At the CCSD(T)//ωB97X-D3(BJ) level, e + RhBr<sub>4</sub> → Br + RhBr<sub>3</sub>+ + 2e (dissociative ionization, gas phase) (remark: not checked against measurements; a ground state's spin is unsure) shows a thermochemical onset at 0 K of 11.04 eV.
At the DFT-r2SCAN level, an In atom (bonded to 5 O; 3.74 Å from the defect) at interstitial H (charge -1; as H on metal; nearest metals Zn at 1.6 Å, Zn at 2.6 Å, Ga at 2.7 Å, Zn at 3.1 Å and In at 3.1 Å) in low-density a-InGaZnO<sub>4</sub> model with ρ = 5.24 g·cm⁻³ (remark: not checked against measurements; a learned potential made the glass; usually not the lowest form at this charge; without the cell's charged background, about 0.2 eV higher per unit of positive charge; with the core hole its sign may differ) shows an initial-state contribution to the In 1s binding energy shift from the average over In atoms in the defect-free film of -0.57 eV and a change in the atom's initial-state In 1s binding energy on introducing the defect of -0.05 eV.
According to DFT-r2SCAN, molybdenum substituting for scandium (MoSc) in Al<sub>3</sub>Sc in Pm-3m, no. 221 (remark: not checked against measurements) has a defect formation energy relative to the lowest-energy Mo site at the Al-rich limit where a native defect becomes spontaneous of 0.00 eV, a defect formation energy relative to the lowest-energy Mo site at the Sc-rich limit where a native defect becomes spontaneous of 1.70 eV and a ΔE<sub>f</sub> relative to the most stable Mo site (midpoint chemical potentials) of 0.00 eV.
According to DFT-r2SCAN, an O atom (bonded to 3 In; 3.09 Å from the defect) at an O vacancy holding one H (charge +1; as H on metal; the missing O was bonded to 3 In and 1 Zn; nearest metals Zn at 1.9 Å, In at 2.1 Å, In at 2.2 Å, In at 2.4 Å and In at 3.6 Å) in amorphous In-Ga-Zn oxide (In:Ga:Zn = 4:1:1) (remark: such values missed their lab check; a learned potential made the glass) has a ¹⁷O NMR quadrupolar coupling parameter C_Q of 4.97 MHz and an electric field gradient asymmetry parameter of 0.51.
According to HSE06 + one-dimensional multiphonon theory, molybdenum at a substitutional site (MoC) in diamond (C) (net spin 0 μB at charge +2 and 1 μB at charge +1) (remark: the carrier changes its orbital on the way; such values missed their lab check badly, and real capture can be far faster) has a direct non-radiative multiphonon capture cross-section for holes at 300 K, defect initially in charge state +1 of 2.5e-23 cm², a direct non-radiative multiphonon capture cross-section for holes at 450 K, defect initially in charge state +1 of 2.2e-21 cm², a hole trapping coefficient at 300 K via direct multiphonon emission, trap charge state +1 prior to capture of 3.7e-16 cm³/s and an E<sub>a</sub> of the hole-capture cross-section σ<sub>p</sub>(T) around 300 K (initial charge state q = +1) of 0.34 eV.
According to DFT-r2SCAN, an O atom (bonded to 4 In; 3.28 Å from the defect) at an O vacancy (charge 0; the missing O was bonded to 2 In and 1 Ga; nearest metals Ga at 1.6 Å, In at 2.0 Å, In at 2.2 Å, Ga at 3.0 Å and In at 3.5 Å) in amorphous InGaO_x (In/Ga = 3/1) (remark: such values missed their lab check; a learned potential made the glass; the sign means little, as η is near 1) has a ¹⁷O NMR quadrupolar coupling parameter C_Q of -1.74 MHz and an electric field gradient asymmetry parameter of 0.91.
According to r²SCAN+rVV10, monoclinic (P21/c) Hf0.5Zr0.5O2 with Mo on 12.5% of the cation sites and compensating vacancies on 6.25% of the cation sites (stress-free, one quasi-random Zr14Hf12Mo4O64 cell) has a density (ρ) of 7.284 g/cm³ and an ω<sub>eff</sub> of the polar phonons of 334 cm^-1.
At the DFT-r2SCAN level, interstitial C at the coincidence interface of tetragonal MoSi2(110) with Ti(0001) (one solute atom per 0.71 nm², matched at 4:9 surface cells, rotated by 0.1°, Ti strained by 2.8% and 2.5%) (remark: not checked against measurements; an idealized interface, with no sites tried inside the Ti) shows an E<sub>seg</sub> at the most stable site, relative to a bulk MoSi<sub>2</sub> interstitial site (negative = bound) of -5.36 eV.
At the ωB97M-V/SMD//B3LYP-D4 with no outer waters level, the aqueous conversion of [VO2F2]⁻ (tetrahedral, singlet) to [VO2F2(H2O)]⁻ (trigonal bipyramidal, singlet) (balanced by liquid water) (remark: not checked against measurements) shows a change in standard Gibbs free energy at 25 °C of 26.5 kJ mol⁻¹.
According to PBEsol at r²SCAN's lattice, Mg on Si's site next to interstitial H in alpha-quartz SiO2 in P3221 (charge -1, C1 symmetry, local vibrational mode: the highest of 3, mainly a stretch of O-H) has a vibrational wavenumber in the harmonic approximation using a cell with 72 sites and a single k point of 3141 cm^-1.
According to PBEsol + spin-orbit coupling + Landauer transport, the Σ39 (752)[-111] symmetric tilt grain boundary in CsCl-type IrAl (remark: the same calculation in r2SCAN missed its lab check on pure metals' clean boundaries; may not be converged) has a specific resistance of 10.6 fΩ m², a ⟨R⟩, average electron reflection probability of 76.6 % and a G/A (Landauer) of 0.07225 ×10¹⁵ S/m².
At the DFT-HSE06 level, a carbon–platinum defect pair (CSi–PtSi) in Si (charge -1, spin 1/2, about Cs symmetry, nucleus: Si with 4 Si at 2.35 to 2.39 Å, 5.44 Å from the atom with the most spin) (remark: the isotropic part lacks core polarization) shows a ²⁹Si isotropic hf coupling (A<sub>xx</sub> + A<sub>yy</sub> + A<sub>zz</sub>)/3 of -33.5 MHz and a ²⁹Si anisotropic hyperfine parameter b (with A∥ = a + 2b) of -2.11 MHz.
According to DFT-r2SCAN, interstitial N at the metastable form of the coincidence interface of RuAl(110) with O-terminated α-quartz SiO2(0001) (most stable interstitial site, one solute atom per 1.26 nm², matched at 10:6 surface cells, rotated by 0°, SiO2 strained by 1.1% and -1%) (remark: not checked against measurements; an idealized interface, with no sites tried inside the SiO2; the partner has distorted; the clean interface may be only metastable; may not be fully relaxed; the host has moments that may be an artifact; the interface was relaxed in a higher electronic state) has an E<sub>seg</sub> relative to a bulk RuAl interstitial site (negative = bound) of -1.79 eV.
According to DFT (LDA), La-substituted wurtzite GaN (25% cation-site substitution) (stress-free, one quasi-random Ga36La12N48 cell) (remark: not checked against measurements) has an ε<sub>⊥</sub>^S (static, E ⊥ c) of 15.17 and a static dielectric tensor component ε<sub>33</sub> at fixed strain of 17.95.
According to ωB97M-V/SMD//B3LYP-D4, the fourth transition state in the aqueous cleavage of the Ge-O bond of Ge(OH)F2-OGe(OH)3 (a cluster model of GeO2) by F⁻ (3 further explicit waters, etchant at 1 mol/L, associative path; at this point: Ge-O breaks) has a Wiberg bond index of the Ge–O bond to the leaving group of 0.12, a charge of the central Ge in Knizia's intrinsic atomic orbital scheme of 1.82 e and a leaving-oxygen IAO charge of -0.85 e.
At the DFT-r2SCAN level, an O atom (of a hydroxyl; neighbours In at 2.28 Å (which has 6 O), In at 2.30 Å (6 O), In at 2.31 Å (6 O); H at 0.977 Å; 0.98 Å from the defect) at interstitial H (charge +1; as a hydroxyl; nearest metals In at 2.6 Å, Zn at 2.7 Å, In at 2.7 Å, Ga at 2.7 Å and In at 2.8 Å) in amorphous In-Ga-Zn oxide (In:Ga:Zn = 3:1:1) (remark: such values missed their lab check; a learned potential made the glass) shows a ¹⁷O NMR quadrupolar coupling parameter C_Q of -6.28 MHz and an electric field gradient asymmetry parameter of 0.22.
According to r²SCAN molecular dynamics, the recoil ejection of SiF from the surface of Si0.5Ge0.5(100)-(2×1), with one H on each dimer atom, then modified (H replaced by F: 3.3 per nm²) (kick along the outward normal to the group SiF as a whole, which has 3 Si-Ge bonds to the surface and whose Si lies 1.52 Å below the highest atom, 1.22 nm² cell at 0 K) (remark: not checked against measurements; the threshold for a recoil of one of its atoms alone could be quite different) has a recoil energy threshold of 7.31 eV and a minimum recoil energy for ejection over the removal energy at frozen geometry of 1.25.
According to DFT-r2SCAN, a carbon–hydrogen defect pair (C<sub>O</sub>–H<sub>i</sub>) in HfZrO<sub>4</sub> in Pc, no. 7 (polar orthorhombic phase, Hf and Zr in alternate (001) planes, charge -1, on the O site with 2 Hf at 2.12 to 2.24 Å and 2 Zr at 2.15 to 2.26 Å) (remark: such values missed their lab check) has an O 1s binding energy shift relative to defect-free bulk in the initial-state approximation (single atom 3.2 Å from the defect centre) of -0.15 eV, an O 1s binding energy shift relative to defect-free bulk in the initial-state approximation (single atom 3.6 Å from the defect centre) of -0.13 eV and an O 1s binding energy shift relative to defect-free bulk in the initial-state approximation (single atom 4.8 Å from the defect centre) of -0.26 eV.
According to PW6B95-D3(BJ)//ωB97X-D3(BJ), the product complex of the gas-phase reaction Si(CH3)2(N(CH3)2)2 + Si(O)(OSiH3)3 → Si(CH3)2(N(CH3)2)(N(CH2)(CH3)) + Si(OH)(OSiH3)3 (doublet; second reactant: a molecular model of a non-bridging oxygen, which is an Si-O radical; surface modeled: silica) (remark: not checked against measurements) has a relative enthalpy ΔH at 298 K (isolated reactants taken as zero) of -167.8 kJ mol⁻¹.
At the r²SCAN+rVV10 level, Mo on free-standing graphene with an O_4 divacancy (O substituting rim carbons) (remark: this method missed its lab check; a lower state that displaces an atom of the sheet isn't counted) shows an E<sub>ads</sub> at the most favorable site, referenced to the isolated atom, positive for binding of 1.79 eV, a formation energy at the most stable site, referenced to bulk Mo of 4.20 eV and a ΔE<sub>min</sub> (ref. adatom on pristine sheet) of -1.49 eV.
At the B2GP-PLYP-D3(BJ)//ωB97X-D3(BJ) level, the process LaFCl<sub>2</sub>(g) + e⁻ → LaFCl(g) + Cl⁺(g) + 2e⁻ (remark: not checked against measurements) shows a thermochemical onset at 0 K of 18.17 eV.
At the transition-state theory on ωB97M-V//r²SCAN+rVV10 with a CCSD(T) cluster correction level, the reaction N-H* + Si2Cl6 → N-Si(SiCl3)Cl2* + HCl (first ligand exchange; SiCl3 = trichlorosilyl) on β-Si3N4(0001) with 6.0 NH2 and 6.0 NH per nm² (1.50 nm² cell) (remark: r2SCAN+rVV10 missed its lab check on barriers) shows a base-10 logarithm of the rate constant (s⁻¹) at 300 °C, with the adsorbed state as the initial state of 9.0 and a base-10 logarithm of the rate constant (s⁻¹) at 400 °C, with the adsorbed state as the initial state of 9.6.
At the rev-vdW-DF2//r²SCAN+rVV10 level, PH<sub>3</sub> adsorption on fluorinated monoclinic HfO<sub>2</sub>(001), bridging F coverage 7.6 nm⁻² (coverage 0.95 per nm², intact) (remark: not checked against measurements; one of several forms of this termination; the surface is metastable, as it has a lower form) shows an adsorbate binding energy E<sub>b</sub> (more negative = stronger binding) of -0.76 eV.
According to DFT-PBEsol, a 2-atom Ru cluster on bare RuAl(110) (lowest form found, unreacted with the surface) (remark: the same calculation in r2SCAN+rVV10 missed its lab check) has a binding energy per atom relative to isolated adatoms (positive = bound) of 0.16 eV, an E<sub>detach</sub> (one atom to an isolated adatom) of 0.31 eV, a ΔE per atom relative to bulk metal of 1.49 eV and an energy released per atom on forming the adsorbed cluster from free gas-phase atoms (positive if exothermic) of 6.28 eV.
At the DD-RSH-CAM level, a phosphorus interstitial (P<sub>i</sub>) in AlAs (remark: the guest may have taken a host atom's site) shows a P–As nearest-neighbour bond length for charge +1 of 2.30 Å.
At the DFT-r2SCAN level, an O atom (bonded to 2 Ga and 1 Zn; to 1 In, 2 Ga and 1 Zn without the defect; 2.54 Å from the defect) at interstitial H (charge -1; as a hydroxyl; nearest metals Zn at 2.5 Å, Zn at 2.5 Å, Zn at 2.6 Å, In at 2.7 Å and In at 2.7 Å) in amorphous In-Ga-Zn oxide (In:Ga:Zn = 2:1:3) (remark: not checked against measurements; a learned potential made the glass; metals trap two of the electrons, and in HSE06 such forms are almost never as stable as charge +1; includes a lasting rearrangement of the glass; without the cell's charged background, about 0.2 eV higher per unit of positive charge; with the core hole its sign may differ) shows an initial-state contribution to the O 1s binding energy shift from the average over O atoms in the defect-free film of 0.01 eV and a change in the atom's initial-state O 1s binding energy on introducing the defect of -0.27 eV.
According to ωB97M-V//r²SCAN+rVV10, the reaction [C2H3O2]* + MoO2Cl2 → Cl* + [C2H3O2]MoO2Cl* at a full inhibitor layer of acetic acid (bound by AcOH + OH* → C2H3O2* + H2O; 3.9 per nm²) on amorphous Ta<sub>2</sub>O<sub>5</sub> with 4.7 OH/nm² (1.27 nm² cell) (remark: not checked against measurements; a lower path may exist; one patch of a glass that a learned potential made; the reference layer relaxed to a lower form; the slab has a lower form; the top may be a constrained point on the way into the layer) has an apparent barrier (transition state vs. separated reactants) of -0.59 eV.
At the rev-vdW-DF2 level, the reaction Ti(CH3CH(CH3)O)2N* → Ti(CH3CH(CH3)O)2* + N* on N/Ti-terminated TiN(100) shows a length of the breaking Ti-N bond in the transition state of 2.69 Å, an imaginary frequency of the transition state (magnitude, rigid slab) of 79 cm^-1, a Bader charge on the adsorbate in the transition state (net) of -0.66 e and a zero-point energy correction to the forward activation energy of -0.03 eV.
At the DFT-HSE06 level, a nitrogen interstitial (N<sub>i</sub>) in ZnO (net spin 2 μB at charge +1 and 1 μB at charge 0) shows a mass-weighted displacement ΔQ between charge states +1 and 0 of 2.59 amu^½ Å and a maximum ionic displacement between the +1 and 0 charge states of 0.15 Å.
According to r²SCAN+rVV10, (cyclopentadienyl)tris(dimethylamido)hafnium adsorbed on a full inhibitor layer of 3-hexyne (bound by hexyne → C6H9* + ½ H2; 3.2 per nm²), less one molecule per cell, on Ru (0001), bare (1.57 nm² cell) (remark: not checked against measurements) has a molecular adsorption energy (negative if bound) of -0.77 eV.
At the r²SCAN-D4//ωB97X-D3(BJ) level, the gas-phase dissociative ionization e⁻ + SiMe3(OAc) → SiMe2(OAc)⁺ + CH3 + 2 e⁻ (remark: not checked against measurements) shows a thermochemical onset at 0 K of 8.96 eV.
According to DFT-r2SCAN, a molybdenum–vacancy defect pair (MoCo–VCo) in fluorite-type CoSi<sub>2</sub> (in the lowest form on its migration path) (remark: not checked against measurements) has a minimum principal component of the elastic dipole tensor (positive = expansive) of 4.3 eV, a P<sub>2</sub>, elastic dipole tensor eigenvalue with P<sub>1</sub> ≤ P<sub>2</sub> ≤ P<sub>3</sub> (positive for expansion) of 9.1 eV and a maximum eigenvalue of the elastic dipole tensor P<sub>ij</sub> (positive = expansive) of 9.6 eV.